K4CdCl6 (R-3c): calculated and measured properties

### Density
| source | value | notes |
|---|---|---|
| HSE06 | 2.458 g/cm³ | calculated |
| r2SCAN+rVV10 | 2.61 g/cm³ | calculated |
| expt. | 2.655 g/cm³ | single crystal, 293 K, flotation |